First-principles data

| Compound | Space group | System | Theory | Work function [eV] |
|---|---|---|---|---|
| ZrGeSi | Cmcm | (130) surface plane | DFT-PBEsol | 4.16 |